First-principles data

crystal & space group & system & theory & result & experiment \\
\hline
HgInSbTe & R3m & (01-18) surface & r2SCAN+rVV10 & surface energy 0.41 J/m² & - \\
orthorhombic Mg$_4$NiSn(0 1 0) surface & No. 71 & no spin & r2SCAN & surface energy 0.68 J/m² & - \\
Y3SCl3 & R-3 & - & r2SCAN+rVV10 & density 3.83 g/cm³; energy above competing phases 50 meV/atom; cohesive energy 5.07 eV/atom; states at Fermi level 0.37 per eV per atom & - \\
monoclinic Mg$_3$In$_2$Se$_6$ & No. 9 & - & r2SCAN & bulk modulus 33 GPa & - \\
tetragonal La$_4$Al$_2$O & No. 139 & - & r2SCAN & volume 28.9 Å³ per atom & - \\
orthorhombic Sc$_7$SbS$_5$ & No. 63 & - & r2SCAN & volume 19.1 Å³ per atom & - \\
rock-salt cadmium selenide & - & - & r2SCAN & shear modulus 34 GPa; Young's modulus 87 GPa & CdSe (P63mc): shear modulus 15.3 GPa, Young's modulus 42 GPa \\
orthorhombic K$_2$AuSb & No. 63 & - & r2SCAN+rVV10 & computed band gap 1.20 eV & - \\